DFT results

- a-In–Ga–Zn–O with cation ratio In:Ga:Zn = 5:1:3, O atom (of those within 4 Å) whose 1s level changes most at interstitial H (charge -1): HSE06 ΔSCF on r²SCAN geometries (remark: not checked against measurements; a learned potential made the glass; without the cell's charged background, about 0.2 eV higher per unit of positive charge; some sites include a lasting rearrangement of the glass; most sites probably have a lower form) core-level O 1s binding-energy shift (relative to its element's mean in the defect-free film, mean over 16 sites) -0.47 eV, core-level O 1s binding-energy shift (relative to its element's mean in the defect-free film, lowest of 16 sites) -0.98 eV, core-level O 1s binding-energy shift (relative to its element's mean in the defect-free film, highest of 16 sites) 0.43 eV, core-level O 1s binding-energy shift (relative to its element's mean in the defect-free film, mean over the 3 sites where it's bonded to 2 In and 2 Zn) -0.54 eV, core-level O 1s binding-energy shift (relative to its element's mean in the defect-free film, mean over the 3 sites where it's bonded to 4 In) -0.31 eV
- wurtzite GaN doped with 33.3% Y on the cation sites, (0001) film at +3% biaxial strain, one quasi-random Ga32Y16N48 cell: LDA (remark: the same calculation in r2SCAN+rVV10 missed its lab check) optical permittivity perpendicular to c 6.66, optical permittivity along c 6.64